First-principles data

ZrAgZnC<sub>2</sub> (I-4m2) by r2SCAN => volume 18.9 Å3/atom
Y4MnIn (F-43m) by PBE => volume 26.9 Å3/atom
MgCu2ZrO4 (P-6m2) by rigid-ion Morse (force field) => volume 11.6 Å3/atom
PtCo<sub>3</sub>Si<sub>4</sub> (R3) by LDA => volume 11.3 Å3/atom